| formula | symmetry | case | experimental value | method | remark | result |
|---|---|---|---|---|---|---|
| amorphous Ga-Zn oxide (Ga:Zn = 5:1) | - | O atom (bonded to 3 Ga; 3.02 Å from the defect) (the higher in coupling of 2 such) at an O vacancy with one H 2.0 Å away (charge -1; as H on metal; the missing O was bonded to 3 Ga; the metals nearest to the vacant site are Ga at 1.2 Å, Ga at 1.5 Å, Ga at 2.9 Å, Ga at 3.3 Å and Ga at 3.5 Å) | - | LAK on r2SCAN geometries | such values missed their lab check; a learned potential made the glass; metals trap two of the electrons; includes a lasting rearrangement of the glass | ¹⁷O C_Q 5.78 MHz |
| diamond cubic silicon | - | point defect I$_\text{Si}$, q = +2, S = 1/2, n$_{def}$ = 1 × 10²⁰ cm⁻³, no scattering by free electrons or holes | - | PBEsol (partly with r2SCAN force constants) + T-matrix and Boltzmann transport | the same calculation in r2SCAN missed its lab check on dopants that give free carriers; leaves out scattering by the defect's spin or reorientation; from a small supercell, whose images affect the defect strongly | lattice contribution to thermal conductivity at 300 K including boundary scattering with L$_{b}$ = 20 nm 10.8 W/(m K); lattice contribution to thermal conductivity at 300 K including boundary scattering with L$_{b}$ = 100 nm 18.1 W/(m K); lattice contribution to thermal conductivity at 300 K including boundary scattering with L$_{b}$ = 1000 nm 24.9 W/(m K) |
| wurtzite gallium nitride | No. 186 | Fe$_\text{Ga}$-In$_\text{Ga}$ pair, charge +1, spin 2, about Cs symmetry, nucleus: N with 1 Fe at 1.94 Å and 3 Ga at 1.98 to 1.99 Å, 1.94 Å from the atom with the most spin | - | HSE06 | - | ¹⁴N Fermi contact hyperfine constant 5.23 MHz; dipolar hyperfine coupling T of ¹⁴N (A∥ = A$_{iso}$ + 2T) -1.16 MHz; quadrupolar coupling constant C$_{Q}$ for nitrogen-14 0.75 MHz; η$_{EFG}$ 0.62; spin density integrated over the atom's Voronoi cell 0.090 electrons; integrated s spin density inside the atomic PAW sphere 0.007 electrons |
| single Cl-for-O substitution in an amorphous InGaZnO$_{4}$ model obtained by cooling at 3 K ps⁻¹ | - | O site with Ga–O = 1.87 Å, Zn–O = 2.06 Å and In–O = 2.12 Å before defect formation | - | HSE06 | a learned potential made the glass; not checked against measurements; one site in one model | Fermi level, counted upwards from the conduction band minimum, at which the ion takes two electrons and parts into a neutral O vacancy and a distant ion (charge +1) 0.69 eV |
| Ge$_{4}$Se$_{3}$S | No. 2 | point defect K$_\text{Ge}$, at the 2i position of the ordered alloy, a site surrounded by 1 S and 2 Se atoms at 2.53 Å on average | - | HSE06 | not checked against measurements | maximum stable charge state 0.00 e; q$_{min}$ (lowest stable charge state) -1 e |
| zinc-blende GaP | F-43m | interstitial C, charge +1, 1 unpaired electron, no free-carrier scattering, 1e20 defects/cm³ | - | r2SCAN + T-matrix and Boltzmann transport | this method missed its lab check on dopants that give free carriers; the defect's scattering is probably a little low; leaves out scattering by the defect's spin or reorientation | mean phonon-defect scattering rate τ⁻¹ at a frequency of 0.5 THz 0.042 ns⁻¹; mean phonon-defect scattering rate τ⁻¹ at a frequency of 1 THz 0.83 ns⁻¹; mean phonon-defect scattering rate τ⁻¹ at a frequency of 1.5 THz 6.7 ns⁻¹; mean phonon-defect scattering rate τ⁻¹ at a frequency of 2 THz 48 ns⁻¹; mean phonon-defect scattering rate τ⁻¹ at a frequency of 3 THz 63 ns⁻¹ |
| Zn$_{2}$SnO$_{4}$ (P$_{4122}$):Zr_Zn 6.25%, 1.5×10²¹ cm⁻³ | - | neutral dopant in a periodic supercell, site coordinated by 6 O, undoped r2SCAN lattice parameters, site symmetry 2, without SOC | - | LAK on r2SCAN geometries | not checked against measurements; another form is close in energy, and other methods may prefer it | energy shift upon doping of the lowest component of the split valence band maximum -0.428 eV; spectral weight of the lowest VBM-derived level 10 %; change in energy with doping of the next-to-lowest level arising from valence band edge splitting -0.102 eV; VBM spectral weight (second split component from the bottom) 45 %; doping-induced shift of the third-lowest level into which the valence band edge splits 0.048 eV; SW of the third-lowest valence-band-edge sublevel 27 % |
| AlN with dual cation substitution by Mg (16.7%) and Si (16.7%) in the layered-hexagonal (h-BN-type) phase, layers held planar | - | epitaxially strained to the (0001) plane of the wurtzite phase at +3% biaxial strain, single Al$_{32}$Mg$_{8}$Si$_{8}$N$_{48}$ SQS | - | r2SCAN | the same calculation in HSE06 missed its lab check | theoretical electronic band gap (counting any defect levels) 3.50 eV |
| gaseous MgH(vinyl) | - | name: hydrido(vinyl)magnesium | - | binary-encounter-Bethe (BEB) theory on G0W0 levels//ωB97X-D3(BJ) | not checked against measurements | total ionization cross section at an incident electron energy of 70 eV 9.04 Å²; total ionization cross section at an incident electron energy of 100 eV 8.42 Å²; total ionization cross section at an incident electron energy of 200 eV 6.29 Å²; total ionization cross section at an incident electron energy of 500 eV 3.53 Å²; total ionization cross section at an incident electron energy of 1000 eV 2.10 Å² |
| clean monoclinic ZrO$_{2}$(001) slab | - | Si atom (in C3H9Si; bonded to 3 C, and to O of the surface) of reacted SiMe3Cl (split into C3H9Si (on O) and Cl (on Zr)), adsorbed at a surface density of 0.93 × 10¹⁴ per cm² | - | HSE06 ΔSCF on r2SCAN+rVV10 geometries | its lab check passed, but had no case like this; the surface is metastable, as it has a lower form; other products may be lower | binding energy E$_{b}$ of the silicon 2p3/2 level with respect to the vacuum level of the surface without adsorbates (calibrated to one measured line) 106.06 eV |
| Si0.5Ge0.5(100)-(2×1), with one Cl on each dimer atom | - | etch step (*Ge)GeCl3 → *GeCl + GeCl2(g) (GeCl2 leaving; once the site has reacted with 2 HCl), at the Ge that starts bonded to Cl at 2.15, Cl at 2.15, Cl at 2.16 and Ge at 2.49 Å, whose 2.15 Å bond breaks, whose 2.49 Å bond breaks, 1.22 nm² cell | - | HSE06-D3(BJ)//r2SCAN+rVV10 with a ωB97M-V cluster correction | r2SCAN+rVV10 missed its lab check on desorption; includes the strain of a crowded layer; may include the relief of strain in an etched pit; one random arrangement of the alloy | rxn energy (to sep. products) 0.48 eV; E$_{des}$ of the gaseous product 0.52 eV |
| tantalum carbide | No. 225 | point defect K$_\text{Ta}$, chemical potentials bounded by the elemental phases or spontaneous vacancy formation, competing compounds not considered | - | r2SCAN | not checked against measurements | solution energy of K under Ta-rich conditions, relative to bulk K 5.75 eV; solution energy of K under C-rich conditions, relative to bulk K 5.12 eV |
| amorphous In-Ga-Zn oxide (In:Ga:Zn = 1:1:4) | - | Ga atom (bonded to 4 O; 3.24 Å from the defect) at an O vacancy holding two H (charge 0; as two H on metals; the missing O was bonded to 1 In, 1 Ga and 2 Zn; nearest metals Ga at 1.8 Å, Zn at 2.1 Å, In at 2.4 Å, Zn at 2.6 Å and Ga at 3.3 Å) | - | r2SCAN | not checked against measurements; a learned potential made the glass; with the core hole its sign may differ | initial-state Ga 1s binding energy relative to the average for gallium in the defect-free film -0.25 eV; Ga 1s binding energy shift in the initial-state approximation, relative to the same atom without the defect 0.07 eV |
| A-type lanthana | - | point defect Sb$_\text{La}$, charge +1, spin 1/2, about C3v symmetry, nucleus: O with 1 Sb at 1.99 Å and 3 La at 2.53 to 2.66 Å, 1.99 Å from the atom with the most spin, mean of 3 alike | - | HSE06 | this charge is never the stable one | ¹⁷O isotropic hyperfine coupling constant -58.4 MHz; anisotropic ¹⁷O hyperfine coupling constant b (A∥ = a + 2b) -26.5 MHz; ¹⁷O quadrupole coupling constant -5.79 MHz; η$_{EFG}$ 0.08; spin density integrated over the atom's Voronoi cell 0.161 electrons; integrated s spin density inside the atomic PAW sphere 0.008 electrons |
| Si$_{3}$H$_{8}$* → SiH$_{3}$SiH$_{2}$* + SiH$_{3}$* on the (111) face of NiSi, Ni/Si-terminated, with 1.9 acac nm⁻² preadsorbed | - | 1.54 nm² cell, acac: acetylacetonate | - | r2SCAN+rVV10//rev-vdW-DF2 | the same calculation in rev-vdW-DF2 missed its lab check on clean surfaces' barriers; the surface itself rearranges; only an estimate, as no saddle converged; the clean surface's cell may differ in width | coverage-induced shift of the transition-state energy from its clean-surface value, both relative to the gas phase 0.17 eV |
| nickel(465) slab | No. 225 | miscut from (111), without reconstruction | Ni (fcc, Fm-3m): work function 5.15 eV | r2SCAN+rVV10 on rescaled PBEsol geometries | not checked against measurements | E$_{vac}$ − E$_{F}$ 4.74 eV |
| Ta$_{2}$AlC | No. 194 | molybdenum hopping between interstitial positions | - | optB86b-vdW on r2SCAN geometries | not checked against measurements | migration energy in the (001) plane 0.99 eV; upper limit on the migration energy for diffusion in all three dimensions 8.22 eV; highest saddle-point energy along the Mo diffusion path relative to bulk Mo 3.68 eV |
| amorphous InZnO_x (In/Zn = 1/5) | - | Zn atom (bonded to 4 O; 3.84 Å from the defect) at an O vacancy (charge 0; the missing O was bonded to 2 In and 2 Zn; nearest metals In at 1.7 Å, Zn at 1.9 Å, Zn at 2.1 Å, In at 2.9 Å and Zn at 3.2 Å) | - | r2SCAN | not checked against measurements; a learned potential made the glass; it may ionize in a larger cell; with the core hole its sign may differ | initial-state Zn 1s binding energy relative to the average for zinc in the defect-free film -0.19 eV; Zn 1s binding energy shift in the initial-state approximation, relative to the same atom without the defect 0.04 eV |
| the gas-phase dissociation PdCl2(tmeda) → PdCl2 + tmeda | - | tmeda: tetramethylethylenediamine | - | r2SCAN-D4//ωB97X-D3(BJ) | not checked against measurements | BDE(0 K) 3.14 eV |
| amorphous In-Ga-Zn oxide (In:Ga:Zn = 3:2:1) | - | O atom (bonded to 2 In and 2 Ga; 3.82 Å from the defect) at an O vacancy holding two H (charge +2; as one H on metal and a hydroxyl; the missing O was bonded to 2 In and 2 Ga; nearest metals Ga at 1.7 Å, In at 2.3 Å, In at 2.4 Å, Ga at 2.6 Å and In at 3.5 Å) | - | HSE06 on r2SCAN geometries | such values missed their lab check; a learned potential made the glass | ¹⁷O C_Q -3.18 MHz |
| 4H-silicon carbide | - | P$_\text{Si}$-Ti$_\text{Si}$ pair, 4H polytype, charge 0, spin 1/2, on the quasi-cubic site of Si and the quasi-cubic site of Si, about C1 symmetry, nucleus: C with 3 Si at 1.84 to 1.85 Å and 1 Ti at 2.11 Å, 2.11 Å from the atom with the most spin | - | r2SCAN on HSE06 geometries | - | spin density integrated over the atom's Voronoi cell 0.015 electrons |
| rhombohedral BaTiO3 | R3m | Pd on Ti's site | - | r2SCAN | the spin is unsure | number of unpaired electrons in the +1 charge state 1; number of unpaired electrons in the 0 charge state 0.0; number of unpaired electrons in the -1 charge state 1; number of unpaired electrons in the -2 charge state 2; m$_{loc}$(Pd), q = +1, PAW-sphere projection 0.19 μB; m$_{loc}$(Pd), q = -1, PAW-sphere projection 0.62 μB |
| amorphous InZnO_x (In/Zn = 2/1) | - | O atom (bonded to 3 In and 1 Zn; 2.60 Å from the defect) at an O vacancy (charge +2; the missing O was bonded to 4 In and 1 Zn; nearest metals Zn at 2.3 Å, In at 2.4 Å, In at 2.4 Å, In at 2.5 Å and In at 2.8 Å) | - | r2SCAN | not checked against measurements; a learned potential made the glass; includes a lasting rearrangement of the glass; without the cell's charged background, about 0.2 eV higher per unit of positive charge; with the core hole its sign may differ | initial-state O 1s binding energy relative to the average for oxygen in the defect-free film 0.51 eV; O 1s binding energy shift in the initial-state approximation, relative to the same atom without the defect 0.34 eV |
| reaction Si3H8* → SiH3SiH2* + SiH3* on Si-terminated PtSi(011) (axes b < a < c) precovered with 3.8 CH3 per nm² | - | in-plane cell area 1.58 nm² | - | harmonic transition-state theory on r2SCAN+rVV10//rev-vdW-DF2 | the same calculation in rev-vdW-DF2 missed its lab check on clean surfaces' barriers | log10 of the forward rate constant in s⁻¹ at 200 °C 6.3; log10 of the forward rate constant in s⁻¹ at 300 °C 7.3; log10 of the forward rate constant in s⁻¹ at 400 °C 7.9; log10 of the reverse rate constant in s⁻¹ at 300 °C, per site at unit coverages -7.3; log10(reaction probability per collision from the gas) at 300 °C, site blocking by the layer ignored -4.7 |
| CHCHCHCCCH* → CHCHCHCC* + CH* on hex. MoSi$_{2}$(10$\bar{1}$1) (Si-term.) | - | - | - | r2SCAN+rVV10//rev-vdW-DF2 | not checked against measurements | energy of reaction with all species adsorbed separately -0.36 eV |
| gaseous Cr(CO)4(PMe3) | - | name: tetracarbonyl(trimethylphosphine)chromium | - | PBE0-D3(BJ)//ωB97X-D3(BJ) | not checked against measurements | adiabatic electron affinity 1.59 eV; vertical detachment energy of the anion 1.99 eV |
| the reaction Ir(MeCp)(chd)* → Ir(cyclo[C(CH2)CHCHCHCH])(chd)* + H* on Ir(111) precovered with 5.6 CO per nm² | - | 1.61 nm² cell, chd: 1,3-cyclohexadiene | - | optB88-vdW//rev-vdW-DF2 | the same calculation in rev-vdW-DF2 missed its lab check on clean surfaces' barriers; it binds differently on the clean surface | coverage-induced shift of the transition-state energy from its clean-surface value, both relative to the gas phase 0.16 eV |
| product complex of the gas-phase ligand exchange Rh(Me-amd)(CO)2 + Al(CH3)3 → Rh(CH3)(CO)2 + Al(Me-amd)(CH3)2 | - | singlet; Me-amd: N,N'-dimethylacetamidinate | - | PW6B95-D3(BJ)//ωB97X-D3(BJ) | not checked against measurements | relative enthalpy ΔH at 298 K (isolated reactants taken as zero) -149.5 kJ mol⁻¹ |
| amorphous indium gallium zinc oxide with an atomic ratio of In:Ga:Zn = 1:3:6 | - | O atom (neighbours Ga at 1.90 Å (which has 4 O), Zn at 1.97 Å (4 O), Zn at 2.03 Å (3 O), In at 2.17 Å (5 O); 2.61 Å from the defect) at an O vacancy (charge 0; the missing O was bonded to 1 Ga and 3 Zn; nearest metals Ga at 1.6 Å, Zn at 1.7 Å, Zn at 1.8 Å, Zn at 2.7 Å and Zn at 3.0 Å), broadening = 1 eV, energy calibrated to expt. ZnO peak | - | r2SCAN with a full core hole | not checked against measurements; a learned potential made the glass | maximum cross-section σ$_{max}$ of the 1st of 2 O K-edge absorption peaks 1.41 Mb; oxygen K-edge photoabsorption cross section at peak 2 of 2 0.71 Mb |
| reactant complex of the gas-phase protolysis Al(CH3CH(CH3)O)(CH3)(NH2) + NH3 → Al(CH3CH(CH3)O)(NH2)2 + CH4 | - | multiplicity: singlet | - | ωB97M-V//ωB97X-D3(BJ) | not checked against measurements | relative enthalpy ΔH at 298 K (isolated reactants taken as zero) -93.6 kJ mol⁻¹ |
| HZO | No. 2 | point defect Br$_\text{O}$, ordered alloy, 2i site coordinated by 1 Hf, 2 Zr and 1 O, mean distance 2.20 Å | - | G0W0@r2SCAN + r2SCAN relaxation energies | the host's gap may be too narrow; not converged with the cell's size; not checked against measurements | trap level E$_{t}$ − E$_{v}$ (+3/+1) 0.83 eV |
| an extra Sb atom in amorphous Si3N4 | - | mean over cells' lowest sites | - | r2SCAN | not checked against measurements; a learned potential made the glass; the guest binds to a flaw of the glass in some cells; charge or spin leaves the guest in some cells | trap level E$_{t}$ − E$_{v}$ (0/-1) 1.82 eV |